{"compound": "monoclinic WNb11B12", "space_group": "Pm", "system": "oxygen interstitial defect", "method": "r²SCAN", "effective volume of one added oxygen atom [Å^3]": 9.7, "change in total magnetic moment of the cell on adding one O atom [μ_B]": 0.00}
{"compound": "tetragonal TiFe2SrBa2O8", "space_group": "P4/mmm", "system": "oxygen self-interstitial", "method": "r2SCAN+U", "effective volume of one added oxygen atom [Å^3]": 3.9, "change in total magnetic moment of the cell on adding one O atom [μ_B]": 0.00, "magnitude of the relaxation volume of a single O interstitial [Å^3]": 3.9}
{"compound": "Rb2Ba22Si8O39", "space_group": "P4/m", "system": "interstitial O", "method": "r²SCAN", "effective volume of one added oxygen atom [Å^3]": -6.5, "change in total magnetic moment of the cell on adding one O atom [μ_B]": 2}
{"compound": "orthorhombic Fe4Sr6O13", "space_group": "Cmmm", "system": "oxygen self-interstitial", "method": "r2SCAN+U", "effective volume of one added oxygen atom [Å^3]": -4.4}
{"compound": "NbB", "space_group": "Pnma", "system": "interstitial O", "method": "r²SCAN", "effective volume of one added oxygen atom [Å^3]": 9.8}
{"compound": "tetragonal Fe2SrBa2O6", "space_group": "I4/mmm", "system": "oxygen self-interstitial", "method": "r2SCAN+U", "effective volume of one added oxygen atom [Å^3]": 1.8, "change in total magnetic moment of the cell on adding one O atom [μ_B]": 0.90, "magnitude of the relaxation volume of a single O interstitial [Å^3]": 1.8}